cubic Cu6FeO8 in #225
functional: r2SCAN
magnetic moment per atom: 0.26 μ_B/atom

triclinic Be2(BO3)(NO3) in #1
functional: r2SCAN+rVV10
magnetic moment per atom: 0.00 μ_B/atom

orthorhombic Ca3Ti3Cu4 in #51
functional: r2SCAN
magnetic moment per atom: 0.00 μ_B/atom

orthorhombic SrFeO(BO3) in #62
functional: r2SCAN+U+rVV10
magnetic moment per atom: 0.00 μ_B/atom

tetragonal Sr4O3 in #129
functional: r2SCAN
magnetic moment per atom: 0.01 μ_B/atom

cubic Ba2PbWO6 in #225
functional: r2SCAN
magnetic moment per atom: 0.00 μ_B/atom

tetragonal Gd2MoO5 in #83
functional: r2SCAN
remark: the magnetic order is undecided
magnetic moment per atom: 0.00 μ_B/atom

tetragonal Ti5MoAl2 in #139
functional: r2SCAN
magnetic moment per atom: 0.38 μ_B/atom

tetragonal LuMgFe4Si4 in #123
functional: r2SCAN
magnetic moment per atom: 0.90 μ_B/atom

PtGeO3 in Pm
functional: r2SCAN
magnetic moment per atom: 0.00 μ_B/atom

orthorhombic Fe3Co2Rh3 in #65
functional: r2SCAN
magnetic moment per atom: 1.97 μ_B/atom

Co4Mn4Si7PN16 in P1
functional: r2SCAN
magnetic moment per atom: 0.28 μ_B/atom

Ag2CdGeTe2Se2 in C2
functional: r2SCAN+rVV10
magnetic moment per atom: 0.00 μ_B/atom

BaGa2GeTe5 in P-1
functional: r2SCAN
magnetic moment per atom: 0.00 μ_B/atom

chalcopyrite CuAlSe2
functional: r2SCAN
magnetic moment per atom: 0.00 μ_B/atom

tetragonal Ba3Fe2Sc2Si2O5 in #139
functional: r2SCAN
magnetic moment per atom: 0.00 μ_B/atom